Calculated properties

Compound & Space group & Method & Remark & Energy of mixing from CaPd4Ga6 and CaNi4Ga6 in the P-6m2 structure [meV/atom] \\
\hline
CaNiPd3Ga6 & P-6m2 & r²SCAN+rVV10 & doubtful: it includes the strain energy of another functional's geometry & -16.75 \\